First-principles data

clean Si$_{0.5}$Ge$_{0.5}$(001)(2×1), band of the Si-H stretch of SiH2 bonded to C and Si (2 modes per cell) at the reacting site after the step SiH3CH3(g) → SiH2CH3* + H* (at the two atoms of one dimer (bare Si and bare Si)), cell area 2.5 nm² | rev-vdW-DF2 (remark: not checked against measurements; the product may have lower forms) | infrared intensity (per cell, field normal to the surface): 19 km/mol